DFT results

GaHgOs₂Zn₄ (R3̄m); PET-OMAD-S (machine-learned potential) (remark: without LO-TO splitting); highest Γ-point phonon frequency 203 cm-1